Computed values

Ba2TiO4 (space group C2/m), temperature: 300; Boltzmann equation in PET-MAD, on a structure that the potential relaxed and DFT didn't; average κL at 300 K (MLIP, BTE) 1.45 W m⁻¹ K⁻¹; lattice thermal conductivity along the most conductive direction at 300 K from the Boltzmann transport equation with a machine-learned potential 1.73 W m⁻¹ K⁻¹; lowest directional lattice thermal conductivity at 300 K from the Boltzmann transport equation with a machine-learning interatomic potential 1.25 W m⁻¹ K⁻¹; ratio of maximum to minimum directional lattice thermal conductivity at 300 K from the Boltzmann transport equation with a machine learning interatomic potential 1.39; κL,avg (300 K, isotopically pure, BTE, MLIP) 1.45 W m⁻¹ K⁻¹; MLIP-predicted mean relative line width of the phonon modes at 300 K from the Peierls-Boltzmann equation 6.1 %
Tl₂Cu₂Sn₃Se₈ (space group C2/m, no. 12), temperature: 300; Boltzmann equation in PET-MAD, on a structure that the potential relaxed and DFT didn't; average κL at 300 K (MLIP, BTE) 0.57 W m⁻¹ K⁻¹; lattice thermal conductivity along the most conductive direction at 300 K from the Boltzmann transport equation with a machine-learned potential 0.85 W m⁻¹ K⁻¹; lowest directional lattice thermal conductivity at 300 K from the Boltzmann transport equation with a machine-learning interatomic potential 0.18 W m⁻¹ K⁻¹; ratio of maximum to minimum directional lattice thermal conductivity at 300 K from the Boltzmann transport equation with a machine learning interatomic potential 4.66; κL,avg (300 K, isotopically pure, BTE, MLIP) 0.58 W m⁻¹ K⁻¹; MLIP-predicted mean relative line width of the phonon modes at 300 K from the Peierls-Boltzmann equation 4.8 %